Ga2N5Sc3 [C2/m] | PBEsol | a: 10.29 Å | length of lattice vector b: 3.109 Å | c lattice constant: 7.540 Å | D_calc: 5.422 g cm⁻³ | mean nearest-neighbour (NN) spacing: 2.151 Å | β angle of the conventional unit cell: 119.1 degrees
Li5VO4F [Cm] | PBE+U | a: 9.409 Å | length of lattice vector b: 4.000 Å | c lattice constant: 5.792 Å | β angle of the conventional unit cell: 108.2 degrees
Ag2MnGeTe4 [I-42m] | PBEsol (remark: not the ground state) | a: 7.791 Å | c lattice constant: 6.470 Å | D_calc: 7.220 g cm⁻³ | mean nearest-neighbour (NN) spacing: 2.804 Å
MnNiCl2I2 [Cm], +0.8% uniaxial strain along [001] | rev-vdW-DF2 | a: 12.56 Å | length of lattice vector b: 3.795 Å | c lattice constant: 6.605 Å | D_calc: 4.700 g cm⁻³ | mean nearest-neighbour (NN) spacing: 2.568 Å | shortest Mn–neighbor distance in the first coordination shell: 2.505 Å
Co2FP [R-3m], at p = 6 GPa | PBEsol | a: 2.638 Å | c lattice constant: 19.41 Å | D_calc: 7.149 g cm⁻³ | mean nearest-neighbour (NN) spacing: 2.197 Å | shortest P–neighbor distance in the first coordination shell: 2.171 Å | distance from phosphorus to the furthest atom in its first coordination sphere: 2.171 Å
WS2 [P63/mmc], -0.8% biaxial strain in the (0001) plane | PBE+D3(BJ) | a: 3.129 Å | c lattice constant: 12.16 Å | D_calc: 7.987 g cm⁻³ | mean nearest-neighbour (NN) spacing: 2.402 Å | shortest S–neighbor distance in the first coordination shell: 2.402 Å | distance from sulfur to the furthest atom in its first coordination sphere: 2.402 Å; vs measured: unstrained WS2 (hexagonal, P63/mmc): density 7.5 g/cm³ (298 K); unstrained WS2 (tungstenite, P63/mmc): a = 3.154, c = 12.362 Å
B6Ni2PdRh11 [Cm] | PBE | a: 13.01 Å | length of lattice vector b: 7.540 Å | c lattice constant: 4.689 Å | β angle of the conventional unit cell: 90.10 degrees
FeLi2N6Os [R-3], at p = 8 GPa | PBE | a: 5.107 Å | c lattice constant: 12.08 Å | D_calc: 6.280 g cm⁻³ | mean nearest-neighbour (NN) spacing: 1.880 Å | shortest Os–neighbor distance in the first coordination shell: 1.926 Å | distance from osmium to the furthest atom in its first coordination sphere: 1.926 Å